{"formula": "a free-standing (100) film of 6 cation layers cut from monoclinic (P21/c) Hf0.5Zr0.5O2", "case": "Hf and Zr in alternate planes, with 1 × (O replaced by NH) on each face per 27 Å² cell", "xc": "r2SCAN+rVV10", "remark": "not checked against measurements", "σ_surf along the 5.21 Å cell vector (tension-positive convention) [N/m]": -0.53, "surface stress in the in-plane direction orthogonal to the 5.21 Å edge of the surface cell (positive values tensile) [N/m]": -2.10, "unsigned shear surface stress along the cell's 5.21 Å side [N/m]": 0.00}